Task: estimate the r2SCANh result for LiAlTiO4 (P212121) (remark: without LO-TO splitting).
Answer: highest Γ-point phonon frequency 868 cm-1

Task: estimate the r2SCAN result for chalcopyrite CdSiAs2 (I-42d) (remark: without LO-TO splitting).
Answer: highest Γ-point phonon frequency 386 cm-1

Task: estimate the r2SCAN result for LaGa2AlN4 (P3121) (remark: without LO-TO splitting).
Answer: highest Γ-point phonon frequency 768 cm-1

Q: What does r2SCANh give for Li5Nb5WO18 (P3) (remark: without LO-TO splitting)?
A: The highest Γ-point phonon frequency is 973 cm-1.